First-principles data

Calculations on a Si substitutional on Sb (Si(Sb)) in ordered AlP0.25As0.5Sb0.25 (R3m) (1 in 4) with HSE06 yield a theoretical widest band gap in the vicinity of the Fermi level of 0.717 eV and a theoretical E_LUMO − E_HOMO of 0.000 eV.